crystal, space group, system, functional, remark, result, expt.
Al2InSb3 (11-20) surface, "P3m1, #156", 8.9-Å-thick slab, PBEsol, -, computed VBM–CBM gap 0.70 eV, -
zircon-type BNbO4 (1 1 0) surface, -, 6.7-Å-thick slab, PBEsol, -, CBM depth below vacuum 5.11 eV, -
delafossite PdCoO2, R-3m, "(11-20) surface, 4.2 Å film", PBEsol, -, E_surf 1.79 J/m², -
zincblende indium(III) nitride (1 1 0) surface, -, 10.7-Å-thick slab, PBE+D3(BJ), doubtful: it includes the strain energy of another functional's geometry, E_surf 1.62 J/m², -
TiNbAl6, C2/m, "neutral Al vacancy (next to 8 Al, 2 Nb and 2 Ti), 24-atom cell", PBEsol, -, "avg. 1NN radial relaxation around the defect (+ outward, − inward) -0.017 Å; greatest distance moved by any host atom 0.075 Å", -
Sn3Ge5, R3m, -, PBEsol, -, mean density of states in a window of roughly ±0.4 eV centred on EF 0.095 states/eV per atom, -
sodium hydride, "I4/mmm, #139", "neutral vacant sodium site, 32-atom supercell at +0.5% equibiaxial strain parallel to (001), H-rich growth conditions", PBE+D3, doubtful: it includes the strain energy of another functional's geometry, formation enthalpy 2.77 eV, -
MnP-type platinum monosilicide (0 1 0) surface, -, 5.4-Å-thick slab, PET-OMat-S (machine-learned potential), -, E_surf 1.37 J/m², -
potassium iodide, -, "(001)-oriented film, around 11 angstroms thick, outermost potassium swapped out for rubidium", PBE, -, CBM depth below vacuum 1.57 eV, -
Al3Ir2Rh, "P-3m1, #164", -, PBEsol, doubtful, mean density of states in a window of roughly ±0.4 eV centred on EF 0.298 states/eV per atom, -
KCrO2, C2/m, "neutral K vacancy, 32-atom cell", r2SCAN, -, "avg. 1NN radial relaxation around the defect (+ outward, − inward) 0.037 Å; greatest distance moved by any host atom 0.151 Å", -
YV6Sn6, P6/mmm, -, SCAN, -, mean density of states in a window of roughly ±0.4 eV centred on EF 0.562 states/eV per atom, -
ordered Mg0.75Zn0.25O, "R-3m, #166", "neutral vacant magnesium site (site 2 of 2), vs. pure elements, 32 atoms/cell", PBE, -, formation enthalpy 8.00 eV, -
cobalt metal, -, "(0001)-oriented film, around 12 angstroms thick, outermost cobalt swapped out for palladium", PBEsol, -, magnetic moment 1.18 μB per atom, -
AgCuSn, -, "(001)-oriented film, around 13 angstroms thick, outermost tin swapped out for gold", r2SCAN+D3(BJ), -, mean density of states in a window of roughly ±0.2 eV centred on EF 0.378 states/eV per atom, -
Mg3O7Zn4, "R3m, #160", -, HSE06@PBE, -, computed largest spacing between adjacent energy levels near the Fermi level 2.925 eV; computed electronic gap between occupied and empty levels 2.925 eV, -
CoIr2 (0 0 1) surface, "C2/c, #15", 4.3-Å-thick slab, r2SCAN, doubtful, work function φ 5.34 eV, -
α-cristobalite SiO2, P41212, -, PBE, -, cell length a 5.083 Å; cell length c 7.098 Å, "a = 4.957, c = 6.89 Å (α-cristobalite)"
2H-SnS2, P-3m1, -, PBE+D3(BJ), -, cell length a 3.667 Å; cell length c 5.800 Å; theoretical density 4.494 g/cm3; mean nearest-neighbour (NN) spacing 2.582 Å; mean interlayer spacing ⟨d⟩ 5.800 Å, "a = 3.65, c = 5.88 Å (hexagonal), density 4.47 g/cm³"
AgIn (11-20) surface, "P3m1, #156", 9.4-Å-thick slab, PBEsol, -, mean nearest-neighbour (NN) spacing 2.777 Å; geometric slab thickness excluding atomic radii 8.302 Å; shortest interatomic contact 2.730 Å, -
Cd2ClP3 (0 0 1) surface, "C2/c, #15", 11.3-Å-thick slab, PBEsol, -, computed smallest direct gap 0.301 eV, -
Ba2CsI6Rb, "Pmn2_1, #31", -, PBEsol, -, theoretical density 4.460 g/cm3; mean nearest-neighbour (NN) spacing 3.474 Å; cell length a 5.187 Å; b-axis lattice constant 9.094 Å; cell length c 19.80 Å; average distance from Cs to its 8 nearest neighbors 3.878 Å, -
Ge2PtZr (1 0 0) surface, "Pmn2_1, #31", 4.1-Å-thick slab, PET-MAD-S 1.6 (machine-learned potential), -, E_surf 1.24 J/m², -
AlGaInP3, "P3m1, #156", -, LAK, -, computed VBM–CBM gap 1.86 eV, -